At the DFT-r2SCAN level, intermetallic FeGaAl [Pmmm] shows a resistivity times mean free path along worst axis of 117 ×10⁻¹⁶ Ω m².

At the DFT-r2SCAN level, the lanthanum magnesium palladium phosphide LaMgPd<sub>5</sub>P<sub>2</sub> [P4/mmm] shows a resistivity times mean free path along worst axis of 34.5 ×10⁻¹⁶ Ω m².